First-principles data

- 1T-HfS2 [P-3m1], Ge on S's site: DD-RSH-CAM nearest-neighbour distance dNN of Ge (neighbour: S), charge +4 2.40 Å, Ge off-site displacement, q = +4 1.62 Å, nearest-neighbour distance dNN of Ge (neighbour: Hf), charge 0 2.80 Å, Ge off-site displacement, q = 0 0.35 Å, nearest-neighbour distance dNN of Ge (neighbour: Hf), charge -1 2.66 Å, Ge off-site displacement, q = -1 0.38 Å
- zinc-blende cadmium(II) sulfide, Ge_S: DFT-r2SCAN nearest-neighbour distance dNN of Ge (neighbour: S), charge +4 2.38 Å, Ge off-site displacement, q = +4 2.17 Å, nearest-neighbour distance dNN of Ge (neighbour: S), charge +2 2.40 Å, Ge off-site displacement, q = +2 1.65 Å
- 2H-molybdenum(IV) sulfide [P63/mmc], Ge_Mo: r2SCAN+rVV10 nearest-neighbour distance dNN of Ge (neighbour: S), charge -1 2.40 Å, Ge off-site displacement, q = -1 0.06 Å, nearest-neighbour distance dNN of Ge (neighbour: S), charge -2 2.40 Å, Ge off-site displacement, q = -2 0.03 Å
- 2H-WS2 [P63/mmc], Ge on W's site: r2SCAN+rVV10 (remark: this charge state isn't settled) nearest-neighbour distance dNN of Ge (neighbour: S), charge 0 2.41 Å, Ge off-site displacement, q = 0 0.03 Å